Calculated properties

Rh substituting for one W atom at a depth of 5.1 Å in Si-terminated tetragonal WSi₂(112) | rev-vdW-DF2 | h_Rh above the clean-surface top atomic plane -5.10 Å | off-center displacement of Rh 0.01 Å | distance from the rhodium atom to its nearest silicon neighbor 2.63 Å | distance from the rhodium atom to its nearest tungsten neighbor 3.17 Å | QTAIM charge of Rh -0.69 e | largest shift in a host atom's position 0.12 Å
Rh in place of one Ti atom 2.2 Å below the Ti(0001) surface | rev-vdW-DF2 (remark: magnetic, but relaxed without spin) | h_Rh above the clean-surface top atomic plane -2.41 Å | off-center displacement of Rh 0.24 Å | distance from the rhodium atom to its nearest titanium neighbor 2.55 Å | QTAIM charge of Rh -2.12 e | largest shift in a host atom's position 0.46 Å
Rh in place of one Al atom 5.8 Å below the Al-terminated RuAl(100) surface | rev-vdW-DF2 | h_Rh above the clean-surface top atomic plane -5.78 Å | off-center displacement of Rh 0.02 Å | distance from the rhodium atom to its nearest ruthenium neighbor 2.60 Å | distance from the rhodium atom to its nearest aluminum neighbor 2.96 Å | QTAIM charge of Rh -0.25 e | largest shift in a host atom's position 0.05 Å